First-principles data

compound, system, theory, remark, mean energy of the lowest Ti d level in the conduction band (above the valence band edge) [eV], bottom of the lowest Ti d level in the conduction band (above the valence band edge) [eV], top of the lowest Ti d level in the conduction band (above the valence band edge) [eV], filling of the lowest Ti d level in the conduction band [%], share on Ti of the lowest Ti d level in the conduction band [%]
"Ti-substituted 4H-SiC (P63mc, 6.25% of Si atoms replaced, dopant density 3.0×10²¹ cm⁻³)", "periodic array of neutral dopants, site beside 4 C (quasi-cubic), at the undoped r2SCAN lattice, site symmetry 3m, no spin-orbit coupling", HSE06 on r2SCAN geometries, "not checked against measurements; another form is close in energy, and other methods may prefer it", 4.09, 3.22, 5.14, 0.0, 60